First-principles data

Task: estimate the r²SCAN ΔSCF on HSE06 geometries result for an O atom (bonded to 3 Si at 1.76 to 1.88 Å; 2.6 Å from the defect's centre; 1.6 Å into the Si from the interface) at interstitial H (charge +1; 0.5 Å into the amorphous SiO2 from the interface) in a stack of SiO2 on Si(001) (model 3) (remark: atoms' shifts narrowly missed their lab check; one small model of the interface; includes a wider rearrangement of the stack; a final state kept from drawing electrons into an empty level).
Answer: O 1s binding energy shift with respect to the same atom without the defect 2.13 eV

Q: What does LAK ΔSCF on r²SCAN geometries give for an O atom (neighbours Ga at 1.88 Å (which has 4 O), Ga at 1.97 Å (5 O), In at 2.24 Å (5 O), In at 2.55 Å (6 O)) in melt-quenched amorphous InGaZnO₄ (quench rate 270 K/ps) (defect-free, quenched sample 3) (remark: not checked against measurements; a learned potential made the glass)?
A: The O 1s XPS binding energy shift vs. the mean over O atoms in the defect-free film is 0.20 eV.

Task: estimate the PBEsol ΔSCF on HSE06 geometries result for an O atom (bonded to 2 Hf at 1.92 to 1.93 Å with an angle of 139°; 2.3 Å from the defect's centre; 0.3 Å into the monoclinic HfO2 from the interface) at interstitial H (charge -1; 1.2 Å into the monoclinic HfO2 from the interface) in a stack of monoclinic-phase (001) HfO₂ on top of a-SiO₂ (remark: atoms' shifts narrowly missed their lab check; one small model of the interface).
Answer: O 1s binding energy shift with respect to the same atom without the defect -0.41 eV, O 1s chemical shift due to initial-state effects, relative to the same atom in the defect-free system -0.38 eV and final-state relaxation contribution to the O 1s BE shift vs. the same atom with no defect -0.03 eV

Q: What does PBEsol ΔSCF on r²SCAN geometries give for the Oᵢ-Ge_Si associate in α-quartz SiO₂ (charge 0, atom: O with 1 O at 1.48 Å and 1 Ge at 1.77 Å, bonded to the defect's own O) (remark: such values missed their lab check)?
A: The ΔBE(O 1s) vs. defect-free bulk is 0.84 eV.

Q: What does r²SCAN ΔSCF on r²SCAN+rVV10 geometries give for an O atom (in C2H5O2; bonded to C, and to Si of the surface) of reacted acetic acid (turned into C2H5O2 (with H from the slab, on Si)) on Si(110), with one H on each top Si atom (coverage 0.80 per nm²) (remark: not checked against measurements; other products may be lower)?
A: The chemical shift ΔE_b of the oxygen 1s binding energy relative to oxygen bonded to carbon in AcOH vapour is -1.89 eV, the O 1s initial-state shift vs. C-bound O in AcOH(g) is 0.64 eV and the electronic relaxation part of the oxygen 1s XPS shift, referenced to O attached to C in AcOH vapour is -2.53 eV.

Q: What does r²SCAN ΔSCF on HSE06 geometries give for an O atom (bonded to 3 Al at 1.72 to 1.96 Å; 3.1 Å from the defect's centre; 5.2 Å into the amorphous Al2O3 from the interface) at an O vacancy (charge -2; 4.4 Å into the amorphous Al2O3 from the interface) in a stack of amorphous Al2O3 on amorphous SiO2 (remark: atoms' shifts narrowly missed their lab check; one small model of the interface; includes a wider rearrangement of the stack)?
A: The O 1s binding energy shift with respect to the same atom without the defect is 0.04 eV.

Q: What does LAK ΔSCF on r²SCAN geometries give for an O atom (of a hydroxyl; neighbours Ga at 1.89 Å (which has 5 O), In at 2.18 Å (5 O); H at 0.976 Å; 0.98 Å from the defect) at interstitial H (charge -1; as a hydroxyl; nearest metals Zn at 2.3 Å, Ga at 2.4 Å, In at 2.6 Å, In at 2.6 Å and In at 2.9 Å) in amorphous In-Ga-Zn oxide (In:Ga:Zn = 10:1:1) (remark: a learned potential made the glass; it may ionize in a larger cell; metals trap two of the electrons, and in HSE06 such forms are almost never as stable as charge +1; includes a lasting rearrangement of the glass; without the cell's charged background, about 0.2 eV higher per unit of positive charge)?
A: The O 1s XPS binding energy shift vs. the mean over O atoms in the defect-free film is 1.96 eV.

Task: estimate the PBEsol ΔSCF on r²SCAN+rVV10 geometries result for an O atom (bonded to H and C; donating an H bond to O) of intact adsorbed HCOOH on am-Al₂O₃ with a surface OH concentration of 7.2 per nm² (coverage 0.90 per nm²) (remark: not checked against measurements; one small patch, and a learned potential made the glass; the surface is metastable, as it has a lower form; at best metastable, as a reacted form is lower; less sure, as electrons probably drifted into a level that the hole pulls down).
Answer: O 1s core-level shift (CLS) from the O with H and C as bonded neighbors in an isolated HCOOH molecule -1.25 eV

Q: What does RPBE ΔSCF on r²SCAN+rVV10 geometries give for an O atom (bonded to C; O-C 1.17 Å; one of 3 alike) of intact adsorbed Mo(CO)6 on bare Ir(111) (coverage 0.98 per nm²) (remark: not checked against measurements; at best metastable, as a reacted form is lower)?
A: The chemical shift ΔE_b of the O 1s photoelectron line against C-bonded O in Mo hexacarbonyl vapour, on adding the substrate's work function before adsorption is -3.10 eV.

Task: estimate the LAK ΔSCF on r²SCAN geometries result for an O atom (neighbours Ga at 1.87 Å (which has 4 O), In at 2.05 Å (4 O), In at 2.22 Å (6 O); 2.31 Å from the defect) at an O vacancy holding one H (charge +1; as H on metal; the missing O was bonded to 3 In and 1 Ga; nearest metals In at 1.9 Å, In at 2.5 Å, In at 2.6 Å, Ga at 2.7 Å and Zn at 3.0 Å) in a-InGaZnO (In:Ga:Zn = 1:2:1) (remark: not checked against measurements; a learned potential made the glass; includes a lasting rearrangement of the glass; without the cell's charged background, about 0.2 eV higher per unit of positive charge).
Answer: O 1s XPS binding energy shift vs. the mean over O atoms in the defect-free film 0.25 eV

Q: What does r²SCAN ΔSCF on r²SCAN+rVV10 geometries give for an O atom (in ClMoO2; bonded to Mo, and to In of the surface; one of 2 alike) of reacted MoO2Cl2 (split into ClMoO2 (on In and O) and Cl (on In)) on pristine bixbyite-type In₂O₃(111) (coverage 0.56 per nm²) (remark: not checked against measurements; other products may be lower)?
A: The chemical shift ΔE_b of the oxygen 1s binding energy relative to oxygen bonded to molybdenum in MoO₂Cl₂ vapour is -1.92 eV, the O 1s initial-state shift vs. Mo-bound O in MoO₂Cl₂(g) is -0.55 eV and the electronic relaxation part of the oxygen 1s XPS shift, referenced to O attached to Mo in MoO₂Cl₂ vapour is -1.37 eV.

Task: estimate the r²SCAN ΔSCF on r²SCAN+rVV10 geometries result for an O atom (in CO2; bonded to C; accepting 2 H bonds from N) of reacted CO2 (turned into CH2NO2 (with NH2 from the slab, on Si)) on a-Si₃N₄ with 4.3 NH₂ sites and 4.3 NH sites per nm² of surface (coverage 0.86 per nm²) (remark: not checked against measurements; one small patch, and a learned potential made the glass; the surface is metastable, as it has a lower form; other products may be lower).
Answer: chemical shift ΔE_b of the oxygen 1s binding energy relative to oxygen bonded to carbon in CO₂ vapour -5.21 eV, O 1s initial-state shift vs. C-bound O in CO₂(g) -3.03 eV and electronic relaxation part of the oxygen 1s XPS shift, referenced to O attached to C in CO₂ vapour -2.18 eV

Q: What does HSE06 ΔSCF on r²SCAN+rVV10 geometries give for a surface O atom (bonded to 3 La, and to Si of the adsorbate; 0.1 Å below the adsorbate-free surface's top heavy atom) beside the adsorbed product of the step O-H* + SiMe3(NMe2) → O-SiMe3* + HNMe2 on hexagonal La₂O₃(0001) hydroxylated to 10.0 OH groups/nm² (coverage 0.83 per nm²) (remark: its lab check passed, but had no case like this; one of several forms of this termination; the surface is metastable, as it has a lower form; the substrate's O line converged slowly; the product may have lower forms; a little less sure, as it converged slowly)?
A: The O 1s CLS relative to the substrate component is 1.83 eV.

Q: What does PBEsol ΔSCF on r²SCAN+rVV10 geometries give for an O atom (in C9H17N2O3Zr; bonded to 2 O) of the adsorbed product of the step O-Zr(C5H5)(NMe2)2* + O3 → O-Zr(NMe2)2(C5H5O3)* (earlier: ZrCp(NMe2)3 binds at O-H and loses NMe2 as HNMe2) on ZrO₂(1̄11) (monoclinic, hydroxylated, bridging OH at 4.5 nm⁻²) (coverage 0.75 per nm²) (remark: not checked against measurements; the product may have lower forms; less sure, as electrons probably drifted into a level that the hole pulls down)?
A: The core-level O 1s binding-energy shift (relative to O bonded to 2 O in gaseous O3) is -8.04 eV.

Task: estimate the r²SCAN ΔSCF on r²SCAN+rVV10 geometries result for an O atom (bonded to C, and to Hf of the surface) of intact adsorbed EtCOOH on amorphous HfO2 with 6.7 OH per nm² (coverage 0.84 per nm²) (remark: not checked against measurements; one small patch, and a learned potential made the glass).
Answer: core-level O 1s binding-energy shift (relative to O bonded to C in gaseous EtCOOH) -0.74 eV, initial-state part of the O 1s shift (relative to O bonded to C in gaseous EtCOOH) 0.85 eV and final-state (screening) part of the O 1s shift (relative to O bonded to C in gaseous EtCOOH) -1.59 eV

Q: What does r²SCAN ΔSCF give for Mg_Ti in anatase TiO₂ [I4₁/amd, tetragonal] (charge 0, atom: O with 1 O at 1.51 Å and 2 Ti at 1.96 to 2.03 Å, 2.5 Å from the defect) (remark: such values missed their lab check; metastable, as the same atoms form a lower defect)?
A: The ΔBE(O 1s) vs. defect-free bulk is 2.49 eV, the initial-state term of ΔE_B(O 1s) (defective minus perfect crystal) is 2.16 eV and the final-state relaxation contribution to the O 1s BE shift from the perfect-lattice value is 0.33 eV.

Q: What does PBEsol ΔSCF on HSE06 geometries give for an O atom (bonded to 1 Al at 1.72 Å, 1 Zn at 1.87 Å and 1 In at 2.08 Å; 3.1 Å from the defect's centre; 2.0 Å into the amorphous InGaZnO4 from the interface) at an O vacancy with added 2 F (charge 0; 0.5 Å into the amorphous Al2O3 from the interface) in a stack of a-Al₂O₃/a-InGaZnO₄ stack (remark: atoms' shifts narrowly missed their lab check; one small model of the interface; includes a wider rearrangement of the stack; atoms move off their sites)?
A: The O 1s BE shift (reference: mean peak position inside the amorphous InGaZnO₄, defect absent) is 0.49 eV, the O 1s core-level shift in the initial-state approximation, relative to the average for atoms inside the amorphous InGaZnO₄ in the absence of the defect is -0.18 eV and the O 1s final-state shift, referenced to the mean peak position in the interior of the pristine amorphous InGaZnO₄ is 0.67 eV.

Task: estimate the PBEsol ΔSCF on HSE06 geometries result for an O atom (bonded to 1 Ga at 1.86 Å and 2 Hf at 2.02 to 2.13 Å; 0.7 Å into the amorphous HfO2 from the interface) in a stack of a-HfO₂/a-InGaZnO₄ stack (remark: atoms' shifts narrowly missed their lab check; one small model of the interface; the band offset between the layers probably has the wrong sign).
Answer: O 1s XPS peak shift towards higher binding energy from the average position inside the amorphous InGaZnO₄ 0.32 eV, initial-state shift ΔE_B of the O 1s level relative to its mean in the interior of the amorphous InGaZnO₄ 0.00 eV and O 1s binding-energy shift due to final-state effects (reference: average line inside the amorphous InGaZnO₄ film) 0.32 eV

Q: What does PBEsol ΔSCF on r²SCAN geometries give for an O atom (bonded to 2 Si at 1.60 to 1.63 Å with an angle of 135°; 3.6 Å into the amorphous SiO2 from the electrode's outer plane) in a stack of amorphous SiO2 between TiN(001) electrodes with 1.7 more O per nm² (remark: atoms' shifts narrowly missed their lab check; one small model of the interface; the shift's zero is unsure by a few tenths of an eV)?
A: The O 1s peak shift toward higher binding energy from the average position in a-SiO₂ at 3 to 5.5 Å from the metal surface is 0.23 eV, the O 1s BE shift excluding final-state screening, referenced to the mean line of the amorphous SiO₂ region 3 to 5.5 Å from the metal is 0.23 eV and the ΔBE(O 1s) from final-state screening (vs. a-SiO₂ average at 3–5.5 Å from the metal) is 0.00 eV.

Q: What does PBEsol ΔSCF on r²SCAN+rVV10 geometries give for an O atom (in HO4Ru; bonded to Ru, and to 3 Ru of the surface) of reacted RuO4 (turned into HO4Ru (with H from the slab, on Ru)) on Ru(0001)-(1×1)-H with H in all fcc hollows (coverage 0.99 per nm²) (remark: not checked against measurements; other products may be lower)?
A: The BE(O 1s) + Φ(adsorbate-free surface) − BE(O 1s, O bonded to Ru in RuO₄ gas) is -3.28 eV.

Q: What does PBEsol ΔSCF on r²SCAN+rVV10 geometries give for an O atom (bonded to 2 Si and Co of the surface) of reacted O3 (split into 2 × O (on Si) and O (on Co and Si)) on clean Si-Co-Si trilayer-terminated CoSi₂(111) (coverage 0.91 per nm²) (remark: not checked against measurements; other products may be lower)?
A: The O 1s core-level shift (CLS) in binding energy from O bonded to O in the free O₃ molecule, after addition of the adsorbate-free work function is -5.06 eV.

Task: estimate the PBEsol ΔSCF on r²SCAN geometries result for an O atom (bonded to 1 Ta at 2.03 Å and 2 Hf at 2.07 to 2.11 Å; 1.9 Å into the amorphous HfO2 from the electrode's outer plane) in a stack of non-crystalline HfO₂ confined between the (001) faces of two TaN electrodes (remark: atoms' shifts narrowly missed their lab check; one small model of the interface; the shift's zero is unsure by a few tenths of an eV).
Answer: O 1s peak shift toward higher binding energy from the average position in a-HfO₂ at 3 to 5.5 Å from the metal surface -0.32 eV, O 1s BE shift excluding final-state screening, referenced to the mean line of the amorphous HfO₂ region 3 to 5.5 Å from the metal -0.01 eV and ΔBE(O 1s) from final-state screening (vs. a-HfO₂ average at 3–5.5 Å from the metal) -0.31 eV

Task: estimate the LAK ΔSCF on r²SCAN geometries result for an O atom (neighbours Zn at 1.99 Å (which has 4 O), In at 2.08 Å (5 O), In at 2.08 Å (5 O); 2.75 Å from the defect) at an O vacancy (charge 0; the missing O was bonded to 1 In and 2 Ga; nearest metals Ga at 1.6 Å, Ga at 1.6 Å, In at 2.1 Å, Zn at 3.2 Å and In at 3.2 Å) in a-InGaZnO (In:Ga:Zn = 2:1:1) (remark: not checked against measurements; a learned potential made the glass).
Answer: O 1s XPS binding energy shift vs. the mean over O atoms in the defect-free film -0.13 eV

Q: What does RPBE ΔSCF on r²SCAN+rVV10 geometries give for an O atom (bonded to 3 Mo of the surface; one of 2 alike) of reacted RuO4 (split into ORu (on Mo) and 3 × O (on Mo)) on adsorbate-free Mo (110) facet (coverage 0.89 per nm²) (remark: not checked against measurements; other products may be lower)?
A: The BE(O 1s) + Φ(adsorbate-free surface) − BE(O 1s, O bonded to Ru in RuO₄ gas) is -4.48 eV.

Task: estimate the PBEsol ΔSCF on r²SCAN+rVV10 geometries result for an O atom (bonded to C and Si) of intact adsorbed Si(nPr)(OMe)3 on adsorbate-free Cu (111) facet (coverage 0.67 per nm²) (remark: not checked against measurements).
Answer: core-level O 1s binding-energy shift (relative to O bonded to C and Si in gaseous Si(nPr)(OMe)3, after adding the adsorbate-free surface's work function) -0.04 eV

Task: estimate the LAK ΔSCF on r²SCAN geometries result for an O atom (neighbours Ga at 1.86 Å (which has 4 O), Ga at 1.87 Å (4 O), Zn at 2.32 Å (5 O), In at 2.42 Å (4 O); 3.23 Å from the defect) at an O vacancy (charge 0; the missing O was bonded to 1 In and 1 Ga; nearest metals Ga at 1.6 Å, In at 1.7 Å, Ga at 2.8 Å, Zn at 3.0 Å and Ga at 3.7 Å) in amorphous In-Ga-Zn oxide (In:Ga:Zn = 1:4:1) (remark: not checked against measurements; a learned potential made the glass).
Answer: O 1s XPS binding energy shift vs. the mean over O atoms in the defect-free film -0.24 eV

Q: What does HSE06 ΔSCF on r²SCAN geometries give for an O atom (neighbours Zn at 2.07 Å (which has 5 O), In at 2.10 Å (4 O), In at 2.21 Å (5 O), In at 2.22 Å (5 O); 3.75 Å from the defect) at interstitial H (charge -1; as H on metal; nearest metals In at 1.9 Å, In at 1.9 Å, Zn at 2.8 Å, Zn at 2.9 Å and In at 3.1 Å) in amorphous indium zinc oxide with an atomic In:Zn ratio of 5:1 (remark: not checked against measurements; a learned potential made the glass; usually not the lowest form at this charge; includes a lasting rearrangement of the glass; without the cell's charged background, about 0.2 eV higher per unit of positive charge)?
A: The O 1s XPS binding energy shift vs. the mean over O atoms in the defect-free film is -0.25 eV.

Task: estimate the r²SCAN ΔSCF result for the V_Ga-Ge_Ga associate in beta-Ga₂O₃ [C2/m, monoclinic] (charge -2, on the Ga site with 4 O at 1.84 to 1.87 Å, atom: O with 3 Ga at 1.89 to 1.94 Å, 2.0 Å from the defect) (remark: such values missed their lab check).
Answer: O 1s BE shift referenced to the same crystallographic site in the pristine host -1.93 eV, O 1s binding energy minus its site-averaged value in the defect-free lattice -1.83 eV, O 1s BE shift due to initial-state effects, relative to the same lattice site in the pristine bulk -2.02 eV and ΔE_B(O 1s) due to final-state effects (vs. the same site in the pristine host) 0.09 eV

Q: What does r²SCAN ΔSCF give for an O atom (neighbours Ga at 1.82 Å (which has 4 O), Ga at 2.05 Å (5 O), In at 2.19 Å (5 O); 2.48 Å from the defect) at an O vacancy holding one H (charge -1; as H on metal; the missing O was bonded to 1 In and 2 Ga; nearest metals In at 1.5 Å, Ga at 1.7 Å, Ga at 2.7 Å, Ga at 3.5 Å and In at 3.7 Å) in amorphous In-Ga oxide (In:Ga = 1:1) (remark: not checked against measurements; a learned potential made the glass; metals trap two of the electrons, and in HSE06 such forms are almost never as stable as charge +1; without the cell's charged background, about 0.2 eV higher per unit of positive charge)?
A: The O 1s XPS binding energy shift vs. the mean over O atoms in the defect-free film is -0.59 eV.

Q: What does r²SCAN ΔSCF give for an O atom (of a hydroxyl; neighbours Zn at 2.05 Å (which has 4 O), Zn at 2.09 Å (4 O), Zn at 2.13 Å (5 O); H at 0.968 Å; 0.97 Å from the defect) at interstitial H (charge +1; as a hydroxyl; nearest metals Zn at 2.3 Å, Zn at 2.4 Å, Zn at 2.5 Å, Zn at 2.6 Å and Zn at 2.7 Å) in amorphous indium zinc oxide with an atomic In:Zn ratio of 1:3 (remark: a learned potential made the glass; without the cell's charged background, about 0.2 eV higher per unit of positive charge)?
A: The O 1s XPS binding energy shift vs. the mean over O atoms in the defect-free film is 1.42 eV.

Task: estimate the HSE06 ΔSCF result for an O atom (bonded to 1 Si at 1.77 Å and 3 Al at 1.94 to 2.21 Å; 1.6 Å into the amorphous Al2O3 from the interface) in a stack of a-Al₂O₃/a-Si₃N₄ stack (remark: atoms' shifts narrowly missed their lab check; one small model of the interface).
Answer: O 1s XPS peak shift towards higher binding energy from the average position inside the amorphous Al₂O₃ 0.73 eV

Q: What does PBEsol ΔSCF on HSE06 geometries give for an O atom (bonded to 3 Al at 1.77 to 2.01 Å; 4.1 Å from the defect's centre; 4.1 Å into the amorphous Al2O3 from the interface) at an O vacancy (charge +2; 5.2 Å into the amorphous Al2O3 from the interface) in a stack of a-Al₂O₃/a-InGa₃Zn₂O₈ stack (remark: atoms' shifts narrowly missed their lab check; one small model of the interface; includes this model's interface dipole)?
A: The O 1s BE shift (reference: mean peak position inside the amorphous InGa₃Zn₂O₈, defect absent) is 0.62 eV, the O 1s core-level shift in the initial-state approximation, relative to the average for atoms inside the amorphous InGa₃Zn₂O₈ in the absence of the defect is -0.23 eV and the O 1s final-state shift, referenced to the mean peak position in the interior of the pristine amorphous InGa₃Zn₂O₈ is 0.85 eV.